DFT results

crystal  space group  case  method  maximum change in position of a host atom [angstrom]
Sn3PtS4Se4  Pm  neutral O interstitial, 24-atom cell  r2SCAN+D3(BJ)  0.380
CrMn2Pt  P4/mmm  neutral O interstitial, 32-atom cell  r2SCAN meta-GGA  0.087
ZrTa3C4  R-3m  neutral O_i defect, 32-atom cell  r2SCAN meta-GGA  0.213
WSi4C5  R3m  neutral O_i defect, 40-atom cell  r2SCAN meta-GGA  0.679
HgZn2SeTe2  P1  neutral Hg_i defect, 24-atom cell  r2SCAN meta-GGA  2.370
WMo2Al  P42/mmc  neutral O_i defect, 32-atom cell  r2SCAN meta-GGA  0.299
NaAlPH  P63mc  neutral O_i defect, 72-atom cell  r2SCAN meta-GGA  1.109
CrNi7  Fm-3m  neutral C_i defect, 32-atom cell  GGA-PBEsol  0.136